Computed values

Formula  Symmetry  Theory  Result
orthorhombic RuCu₆Ni₂  Immm, no. 71  r2SCAN  average bond length from Cu to its 12 closest atoms 2.540 Å
monoclinic Ge₇S₃Se₄  Cm, no. 8  HSE06  computed maximum bandgap in the neighbourhood of the Fermi energy 0.447 eV; computed energy gap between occupied and unoccupied states 0.447 eV